First-principles data

With HSE06, we obtain for the Ti_Si-H_i complex in beta-trisilicon tetranitride (net spin 1 μB at charge -2 and 0 μB at charge -3, in a metastable form at charge -2) (remark: the pair isn't bound at some charges) a (-2/-3) level relative to the valence band maximum of 5.32 eV and a (-2/-3) level's depth below the conduction band minimum of 0.44 eV.
With DD-RSH-CAM + a hydrogenic model with r2SCAN's band mass, we obtain for the point defect S_As in ordered AlSb0.75As0.25 in P-43m, #215 (an ordered alloy) (remark: spin-orbit coupling matters here, and is left out; this method missed its lab check) a (+1/0) level relative to the valence band maximum of 1.45 eV and a (+1/0) level's depth below the conduction band minimum of 0.02 eV.
Calculations on the point defect Sb_Mg in normal spinel magnesium aluminum oxide with G₀W₀@r2SCAN + r2SCAN relaxation energies (remark: the host's gap may be too narrow; not converged with the cell's size; not checked against measurements) yield a (+2/+1) level relative to the valence band maximum of 3.43 eV, a (+1/0) level relative to the valence band maximum of 6.34 eV and a (0/-1) level relative to the valence band maximum of 7.05 eV.
Calculations on interstitial Ni in rhombohedral Bi2Se3 in R-3m with HSE06 (remark: a lower state may be missing; spin-orbit coupling matters here, and is left out; less sure for a partly filled d or f shell; this method missed its lab check) yield a (+2/+1) level relative to the valence band maximum of 0.64 eV and a (+2/+1) level's depth below the conduction band minimum of 0.20 eV.
Calculations on Ca on Ga's site next to P on N's site in wurtzite GaN in P63mc (net spin 0 μB at charge +3 and 1 μB at charge +2, in a metastable form at charge +3) with DD-r2SCAN (remark: it has rearranged away from the named sites; one charge is never the lowest (negative U); the same atoms are lower as another defect) yield a (+3/+2) level relative to the valence band maximum of 0.28 eV and a (+3/+2) level's depth below the conduction band minimum of 3.41 eV.
Calculations on interstitial Ni in monoclinic As2Se3 in P21/c with DD-RSH-CAM (remark: a lower state may be missing; a less sure level; less sure for a partly filled d or f shell; this method missed its lab check) yield a (+2/+1) level relative to the valence band maximum of 1.58 eV and a (+2/+1) level's depth below the conduction band minimum of 0.58 eV.
With r2SCAN+rVV10 + SOC, we obtain for an adatom of Ga on free-standing monolayer 2H-WS2 (remark: a shallow level, mostly set by the cell's size; depends on the cell's size; such values missed their lab check) a (+1/0) level relative to the valence band maximum of 1.28 eV, a (+1/0) level's depth below the conduction band minimum of 0.44 eV and a Fermi-level position of the +1/0 charge-state transition, with the vacuum level as zero of -4.45 eV.
With r2SCAN+rVV10 with HSE06 band edges, we obtain for Sn on Se's site in α-GeSe in Pnma (remark: a charge may not be stable) a (+4/+2) level relative to the valence band maximum of 0.11 eV, a (+4/+2) level's depth below the conduction band minimum of 1.25 eV, a (+2/0) level relative to the valence band maximum of 0.24 eV and a (+2/0) level's depth below the conduction band minimum of 1.11 eV.
With r2SCAN with HSE06 band edges, we obtain for the point defect Mo_i in cubic scandium(III) oxide in Ia-3, #206 (remark: a lower state may be missing; less sure for a partly filled d or f shell; an unsure finite-size correction; the host's gap may be too narrow) a (+3/+1) level relative to the valence band maximum of 2.89 eV and a (+3/+1) level's depth below the conduction band minimum of 2.80 eV.
Calculations on the point defect Ag_Al in zinc blende aluminium phosphide in F-43m, #216 with DD-RSH-CAM (remark: less sure for a partly filled d or f shell) yield a (+1/0) level relative to the valence band maximum of 0.39 eV, a (+1/0) level's depth below the conduction band minimum of 2.10 eV, a (0/-1) level relative to the valence band maximum of 1.02 eV, a (0/-1) level's depth below the conduction band minimum of 1.47 eV, a (-1/-2) level relative to the valence band maximum of 1.50 eV and a (-1/-2) level's depth below the conduction band minimum of 0.99 eV.
Calculations on OH on Sb's site in free-standing monolayer antimonene (buckled honeycomb) with r2SCAN+rVV10 (remark: such values missed their lab check) yield a (+1/0) level relative to the valence band maximum of -0.28 eV, a (+1/0) level's depth below the conduction band minimum of 1.78 eV, a Fermi-level position of the +1/0 charge-state transition, with the vacuum level as zero of -5.35 eV, a (0/-1) level relative to the valence band maximum of 1.27 eV, a (0/-1) level's depth below the conduction band minimum of 0.23 eV and a Fermi-level position of the 0/-1 charge-state transition, with the vacuum level as zero of -3.80 eV.
With DD-r2SCAN, we obtain for the C_O-Ga_Hf complex in ordered Hf0.5Zr0.5O2 in Pc, #7 (an ordered alloy, in its lowest form at each charge) (remark: not checked against measurements) a (+1/-3) level relative to the valence band maximum of 3.94 eV, a pressure coefficient of the (+1/-3) transition level relative to the valence band maximum of 11 meV/GPa and a d[E_C − ε(+1/-3)]/dP of 3 meV/GPa.
Calculations on the point defect Pt_Zn in zinc(II) oxide (ZnO) (in its lowest form at each charge) with DD-r2SCAN (remark: the spin is unsure; not checked against measurements) yield a (+2/+1) level relative to the valence band maximum of 1.00 eV, a pressure coefficient of the (+2/+1) transition level relative to the valence band maximum of -26 meV/GPa and a d[E_C − ε(+2/+1)]/dP of 41 meV/GPa.
With r2SCAN+rVV10 + SOC, we obtain for P on Se's site beside P on Se's site in the same plane in free-standing monolayer 2H-WSe2 (remark: such values missed their lab check) a (-1/-2) level relative to the valence band maximum of 1.19 eV, a (-1/-2) level's depth below the conduction band minimum of 0.22 eV and a Fermi-level position of the -1/-2 charge-state transition, with the vacuum level as zero of -3.90 eV.
Calculations on the C_Si-N_i complex in elemental silicon (Si) (net spin 1 μB at charge 0 and 0 μB at charge -1) with r²SCAN (remark: this method missed its lab check) yield a (0/-1) level relative to the valence band maximum of 0.72 eV and a (0/-1) level's depth below the conduction band minimum of 0.06 eV.
Calculations on the point defect Cu_Hf in hafnium orthosilicate (HfSiO4) in I41/amd, #141 (net spin 1 μB at charge -2 and 0 μB at charge -3) with r²SCAN (remark: this method missed its lab check) yield a (-2/-3) level relative to the valence band maximum of 4.43 eV and a (-2/-3) level's depth below the conduction band minimum of 1.57 eV.
Calculations on the point defect Mg_Al in θ-aluminium oxide (on the Al site with 6 O neighbours at a mean 1.93 Å, net spin 1 μB at charge 0 and 0 μB at charge -1) with DD-r2SCAN yield a (0/-1) level relative to the valence band maximum of 1.76 eV and a (0/-1) level's depth below the conduction band minimum of 6.89 eV. Measurements on Al2O3 (phase not stated) find a defect level above the valence band of 0.7 eV (for Mg, acceptor on Al site, hole release energy).
With DD-r2SCAN, we obtain for the point defect Zn_Ga in monoclinic gallia (on the Ga site with 4 O neighbours at a mean 1.84 Å, net spin 1 μB at charge 0 and 0 μB at charge -1, in a metastable form at charge -1) a (0/-1) level relative to the valence band maximum of 1.81 eV and a (0/-1) level's depth below the conduction band minimum of 3.73 eV. Experimentally, Ga2O3 (β, C2/m) has a defect level above the valence band of 0.79 eV (film, for Zn, deep acceptor, Zn on Ga site, Mg-Zn co-doped, optical absorption).
With r²SCAN, we obtain for the Y_Hf-H_i complex in monoclinic hafnium dioxide (net spin 0 μB at charge 0 and 1 μB at charge -1) (remark: one charge is never the lowest (negative U); one charge would lose its carrier to a band; this method missed its lab check) a (0/-1) level relative to the valence band maximum of 4.73 eV and a (0/-1) level's depth below the conduction band minimum of -0.14 eV.
With HSE06, we obtain for the point defect Se_i in zinc(II) selenide (ZnSe) (net spin 1 μB at charge +1 and 0 μB at charge 0) a (+1/0) level relative to the valence band maximum of 0.40 eV and a (+1/0) level's depth below the conduction band minimum of 2.02 eV.
With rev-vdW-DF2, we obtain for a Mo-site Re next to a Te-site O in an unsupported 2H-MoTe2 monolayer (remark: such values missed their lab check) a (+1/0) level relative to the valence band maximum of 0.56 eV, a (+1/0) level's depth below the conduction band minimum of 0.55 eV, a Fermi-level position of the +1/0 charge-state transition, with the vacuum level as zero of -4.52 eV, a (0/-1) level relative to the valence band maximum of 1.16 eV, a (0/-1) level's depth below the conduction band minimum of -0.05 eV and a Fermi-level position of the 0/-1 charge-state transition, with the vacuum level as zero of -3.92 eV.
Calculations on P on Cl's site in free-standing monolayer ZrNCl (β) with dielectric-dependent range-separated hybrid r2SCAN (remark: such values missed their lab check) yield a (0/-1) level relative to the valence band maximum of 2.85 eV, a (0/-1) level's depth below the conduction band minimum of 1.03 eV, a Fermi-level position of the 0/-1 charge-state transition, with the vacuum level as zero of -5.12 eV, a (-1/-2) level relative to the valence band maximum of 3.44 eV, a (-1/-2) level's depth below the conduction band minimum of 0.45 eV and a Fermi-level position of the -1/-2 charge-state transition, with the vacuum level as zero of -4.53 eV.
With HSE06, we obtain for Pt on Sc's site in ScAl7N8 in Cm (an ordered alloy) (remark: spin-orbit coupling matters here, and is left out; less sure for a partly filled d or f shell; the host's gap may be too narrow) a (-1/-2) level relative to the valence band maximum of 3.70 eV, a (-1/-2) level's depth below the conduction band minimum of 1.64 eV, a (-2/-3) level relative to the valence band maximum of 4.31 eV and a (-2/-3) level's depth below the conduction band minimum of 1.03 eV.
Calculations on the point defect Cr_i in ordered Mg0.5Zn0.5Se in P-4m2, #115 (an ordered alloy) with r2SCAN+rVV10 with HSE06 band edges (remark: a lower state may be missing; less sure for a partly filled d or f shell; the host's gap may be too narrow) yield a (+2/+1) level relative to the valence band maximum of 0.80 eV, a (+2/+1) level's depth below the conduction band minimum of 2.14 eV, a (+1/0) level relative to the valence band maximum of 2.86 eV and a (+1/0) level's depth below the conduction band minimum of 0.08 eV.